Simulation summary

Formula	Symmetry	System	Functional	Remark	Surface energy [J/m2]
monoclinic Al2 Ga3 P2 Sb3	Cm	(010) face, 4.1 Å slab	PET-OMat-S (machine-learned potential)	-	0.5
monoclinic Al1 As2 In3 N2	Cm	(010) face, 7.3 Å slab	r2SCAN+rVV10	doubtful: it includes the strain energy of another functional's geometry	0.5
cubic Cu1 Mg1 Pd1 Zr1	F-43m	(110) face, 6.8 Å slab	r2SCAN+SOC	doubtful: it includes the strain energy of another functional's geometry	1.5
monoclinic Cu1 Ni1 Zr2	P2_1/m	(001) face, 5.9 Å slab	r2SCAN+rVV10+SOC	doubtful: it includes the strain energy of another functional's geometry	2.3
LiTlHgTe2	C2/m	(110) surface, 8.6 Å film	PET-OMAD-S (machine-learned potential)	-	0.3
InGaBP3	Cm	(010) surface, 5.5 Å film	r2SCAN+SOC	doubtful: it includes the strain energy of another functional's geometry	0.8
monoclinic Al2 Pd5	C2/c	(001) face, 10.7 Å slab	BEEF-vdW	doubtful: it includes the strain energy of another functional's geometry	1.5
Ga2Al3As4Sb	Imm2	(010) surface, 6.1 Å film	r2SCAN+SOC	doubtful: it includes the strain energy of another functional's geometry	0.8
monoclinic As1 In3 N1 Sb1	Cm	(010) face, 4.1 Å slab	PBEsol	-	0.4
orthorhombic Ni1 Sc3 Zn2	Cmmm	(100) face, 11.6 Å slab	r2SCAN	-	1.3
tetragonal Ge1 Rh1 Zr4	I422	(100) face, 13.1 Å slab	r2SCAN+SOC	doubtful: it includes the strain energy of another functional's geometry	2.1
monoclinic Mo4 Nb4 W3	C2/m	(110) face, 8.9 Å slab	HSE06	doubtful: it includes the strain energy of another functional's geometry	3.2